1. [Co(NH3)4(OH)(H2O)]²⁺ in aqueous solution, octahedral, singlet: ωB97M-V/SMD//B3LYP-D4 with no outer waters lowest Wiberg bond order from Co to ammonia 0.36, highest Wiberg bond order from Co to ammonia 0.47, Wiberg index W_Co–OH 0.48, Wiberg bond index between cobalt and the aqua ligand 0.26